Compound	Case	Functional	Remark	Result
reaction SiCH3* → CH3* + Si* on Co/Si-terminated CoSi(100) precovered with 7.7 O per nm²	slab cell with a surface area of 1.17 nm²	harmonic transition-state theory on RPBE//rev-vdW-DF2	the surface itself rearranges; the layer rearranges into a lower form than its reference; the layer has a lower arrangement that the search missed; counts from the reactant's rearranged layer	log10 kf(200 °C) in s⁻¹ -4.6; log10 kf(300 °C) in s⁻¹ -1.6; log10 kf(400 °C) in s⁻¹ 0.4; log10 kb (s⁻¹ per site, unit coverages) at 300 °C 3.0
pseudomorphic Al0.25Ga0.75N/GaN(0001)	Ga atom (bonded to 4 N at 1.95 to 1.96 Å; 6.2 Å into the GaN from the interface at the Ga face (0001) of GaN) in a stack	hybrid DFT (HSE06)	one small model of the interface; the alloy is an ordered stand-in	Ga IAO charge (ground state) 0.85 e
clean ruthenium (0001) surface	reaction Hf(NMe2)4 → C8H23HfN4* + H* (by C-H scission; Hf(NMe2)4 = tetrakis(dimethylamido)hafnium) at a full inhibitor layer of CF3COOH (bound by CF3COOH → C2O2F3* + ½ H2; 6.3 per nm²), less one molecule per cell,, in-plane cell area 1.57 nm²	r2SCAN+rVV10	not checked against measurements; the adsorbed precursor is ionized, so this holds only at about one per cell	activation energy from the adsorbed state 0.87 eV
fluorine-passivated Si(100)-2×1 surface with a single F on every dimer atom	Ga atom (in C4H10Ga; bonded to 2 C, and to F of the surface) of reacted GaEt3 (split into C4H10FGa (with F from the slab, with no bond to the surface) and C2H5 (on Si)), surface coverage 0.85 nm⁻²	r2SCAN ΔSCF on r2SCAN+rVV10 geometries	not checked against measurements; other products may be lower	core-level Ga 2p3/2 binding-energy shift (relative to Ga bonded to 3 C in gaseous GaEt3) 0.82 eV; initial-state part of the Ga 2p3/2 shift (relative to Ga bonded to 3 C in gaseous GaEt3) 1.76 eV; final-state (screening) part of the Ga 2p3/2 shift (relative to Ga bonded to 3 C in gaseous GaEt3) -0.94 eV